DFT results

crystal; symmetry; system; functional; result; experimental value
NbMn₄In; F4̄3m, no. 216; -; DFT-r2SCAN; lowest optical phonon at the zone centre (negative if imaginary) -59.67 cm⁻¹; -
CuH₂N; P4̄2₁m, no. 113; -; r²SCAN+D3(BJ); lowest optical phonon at the zone centre (negative if imaginary) -297.3 cm⁻¹; -
MgOF; C2/m; -; vdW-DF-cx; lowest optical phonon at the zone centre (negative if imaginary) 187.8 cm⁻¹; -
Mg₂La₂Ag₃AuIn₂; C2, no. 5; in the unit cell of Mg₂La₂Ag₃AuAl₂; SevenNet-0 (machine-learned potential); lowest optical phonon at the zone centre (negative if imaginary) 21.89 cm⁻¹; -
La₂Ag₂O₅; C2/m, no. 12; under biaxial strain of -3% in the (100) plane; DFT-PBEsol; lowest optical phonon at the zone centre (negative if imaginary) 64.82 cm⁻¹; -
Pt₂SSe; P4̄m2, no. 115; -3% [110] uniaxial strain, lateral dimensions fixed; PET-OMAD-S (machine-learned potential); lowest optical phonon at the zone centre (negative if imaginary) 96.81 cm⁻¹; -
Cu3AsS4; P-43m; +1.6% biaxial strain in the (001) plane; DFT-r2SCAN; lowest optical phonon at the zone centre (negative if imaginary) 78.98 cm⁻¹; -
BiSAt; P2₁/m, no. 11; +3% uniaxial strain parallel to [100]; HSE06+D3(BJ); lowest optical phonon at the zone centre (negative if imaginary) 40.24 cm⁻¹; -
In₃GaSe₂S₂; R3m, no. 160; (0001)-plane biaxial strain: +2%, cell clamped out of plane; PET-OMat-S+D3(BJ) (machine-learned potential); lowest optical phonon at the zone centre (negative if imaginary) 17.61 cm⁻¹; -
rock salt zirconium nitride; -; [001], [110] shear strain component = +6.75%; MACE-MPA-0 (machine-learned potential); lowest optical phonon at the zone centre (negative if imaginary) 404.3 cm⁻¹; -
α-tungsten diphosphide; -; -; DFT-r2SCAN; lowest optical phonon at the zone centre (negative if imaginary) 142.5 cm⁻¹; -
Nb2Ni4Al3Ge3; I4/mmm; -; DFT-PBEsol; lowest optical phonon at the zone centre (negative if imaginary) 87.36 cm⁻¹; -
B₄P₃Sb; P3m1, no. 156; -; DFT-PBEsol; lowest optical phonon at the zone centre (negative if imaginary) 104.0 cm⁻¹; -
boron monoselenide; R3̄m, no. 166; -; r²SCAN+D3(BJ); "lowest optical phonon at the zone centre (negative if imaginary) 132.8 cm⁻¹; mean lattice thermal conductivity at 300 K 76.31 W/(m K); lattice thermal conductivity across the c axis at 300 K 112.5 W/(m K); mean lattice thermal conductivity at 300 K with a single isotope of each element 160.6 W/(m K)"; -
15R-SiC; R3m; +0.8% biaxial strain in the (11-20) plane; Tersoff (force field); lowest optical phonon at the zone centre (negative if imaginary) 193.1 cm⁻¹; -
InZn₂Sn; Fm3̄m, no. 225; -; DFT-PBEsol; lowest optical phonon at the zone centre (negative if imaginary) 75.91 cm⁻¹; -
magnesium bromide; R3̄m, no. 166; -; PET-MAD-S 1.6+D3(BJ) (machine-learned potential); lowest optical phonon at the zone centre (negative if imaginary) 95.85 cm⁻¹; -
Co₂AlGe₂; P3̄m1, no. 164; (0001)-plane biaxial strain: +2%, cell clamped out of plane; DFT-HSE06; lowest optical phonon at the zone centre (negative if imaginary) 129.9 cm⁻¹; -
SnTiGe₂Te₂; P4mm, no. 99; +2.4% [001] uniaxial strain, lateral dimensions fixed; DFT-PBEsol; lowest optical phonon at the zone centre (negative if imaginary) 33.98 cm⁻¹; -
CoNi₃Ga₄Ge₄; I4̄2m, no. 121; -; DFT-r2SCAN; lowest optical phonon at the zone centre (negative if imaginary) 102.3 cm⁻¹; -
WN; Pnma; -; DFT-r2SCAN; lowest optical phonon at the zone centre (negative if imaginary) 117.6 cm⁻¹; -
MgY₂Au; P4/mmm, no. 123; -; MACE-MPA-0 (machine-learned potential); lowest optical phonon at the zone centre (negative if imaginary) 70.71 cm⁻¹; -
NaRbSeO4; I-4; -; DFT-PBEsol; lowest optical phonon at the zone centre (negative if imaginary) 31.30 cm⁻¹; -
ferroelectric LiTaO3; R3c; -; r²SCAN+D3(BJ)-ATM; "lowest optical phonon at the zone centre (negative if imaginary) 146.1 cm⁻¹; mean electronic relative permittivity 4.637; long-wavelength refractive index (mean over directions) 2.153; birefringence (extraordinary less ordinary index) 0.011"; electronic permittivity = 4.5 (single crystal, in the basal plane, 300 K, infrared reflectivity fit), refractive index = 2.176 (trigonal, at 633 nm), size of the birefringence = 0.002 (at 632.8 nm)
CuSiAsSe; R3m; -; DFT-r2SCAN; lowest optical phonon at the zone centre (negative if imaginary) 64.28 cm⁻¹; -
PdGeTe; F-43m; -; AM05; lowest optical phonon at the zone centre (negative if imaginary) 113.1 cm⁻¹; -
CdSnPAs; I212121; -2% biaxial strain in the (100) plane; N12; lowest optical phonon at the zone centre (negative if imaginary) 50.12 cm⁻¹; -
Li2SrTe2; P-3m1; -; DFT-PBEsol; "lowest optical phonon at the zone centre (negative if imaginary) 71.61 cm⁻¹; mean lattice thermal conductivity at 300 K 6.258 W/(m K); lattice thermal conductivity across the c axis at 300 K 6.524 W/(m K); lattice thermal conductivity along the c axis at 300 K 5.728 W/(m K); mean lattice thermal conductivity at 300 K with a single isotope of each element 6.570 W/(m K); mean electronic relative permittivity 5.670"; -
Cu₂Al₃; P3̄m1, no. 164; [112̄0], [0001] shear strain component = +1.2%; EAM (force field); lowest optical phonon at the zone centre (negative if imaginary) 177.4 cm⁻¹; -
Na₂ScAsS₄; P2/m, no. 10; -; r²SCAN+D3(BJ)-ATM; "lowest optical phonon at the zone centre (negative if imaginary) -89.06 cm⁻¹; mean electronic relative permittivity 7.511; long-wavelength refractive index (mean over directions) 2.741"; -
BaAl2O4; P6322; +0.75% uniaxial strain along [1-100]; rigid-ion Morse (force field); lowest optical phonon at the zone centre (negative if imaginary) 53.16 cm⁻¹; -
Nb2RuNi; P4/mmm; -; HISS; lowest optical phonon at the zone centre (negative if imaginary) 131.0 cm⁻¹; -